First-principles data

According to r2SCAN+rVV10, C22H18Cl2N2Pd (space group P-1) has a calculated E_g^dir of 2.66 eV.

According to GW (G₀W₀@HSE06), Ca3P4Zn2 (space group C2/m) has a calculated E_g^dir of 0.54 eV, a Z_VBM of 0.76 and a Z_CBM of 0.77.

At the hybrid DFT (HSE06) level, Cl2IO2Tl (space group Cmcm) shows a calculated E_g^dir of 2.62 eV, a calculated SOC-corrected band gap of 1.90 eV and a calculated minimum direct band gap with spin-orbit coupling of 2.51 eV.

At the hybrid DFT (HSE06) level, CsAgF5 (space group Immm) shows a calculated E_g^dir of 1.43 eV.

At the hybrid DFT (HSE06) level, Ag6CrSiO8 (space group I41/amd) shows a calculated E_g^dir of 0.68 eV, a calculated SOC-corrected band gap of 0.67 eV and a calculated minimum direct band gap with spin-orbit coupling of 0.67 eV.

At the hybrid DFT (HSE06) level, CrF5Zn (space group C2/c) shows a calculated E_g^dir of 4.75 eV.

At the hybrid DFT (HSE06) level, schiavinatoite (BNbO4) shows a calculated E_g^dir of 4.27 eV and a calculated SOC-corrected band gap of 4.24 eV.

At the hybrid DFT (HSE06) level, CaCrF6K (space group P-31c) shows a calculated E_g^dir of 6.07 eV.

According to hybrid DFT (HSE06), Ce2K3Se6Tl (space group C2/m) has a calculated E_g^dir of 1.19 eV, a calculated SOC-corrected band gap of 1.04 eV and a calculated minimum direct band gap with spin-orbit coupling of 1.04 eV.

At the hybrid DFT (HSE06) level, MgFe4(PO4)4 (space group P-1) shows a calculated E_g^dir of 1.84 eV.

According to hybrid DFT (HSE06), Br2HU (space group P6_3/mmc) has a calculated E_g^dir of 2.22 eV.

According to hybrid DFT (HSE06), C24H20Br2O6 (space group P-1) has a calculated E_g^dir of 2.71 eV and a calculated SOC-corrected band gap of 2.58 eV.